Computed values

crystal	symmetry	method	remark	relative total energy (C2 phase taken as zero) [meV/atom]
TeSe<sub>2</sub>	#65	DFT (LDA)	doubtful: it includes the strain energy of another functional's geometry	58.45
TeS2	P-3m1	rev-vdW-DF2	doubtful: two programs disagree under rev-vdW-DF2	14.33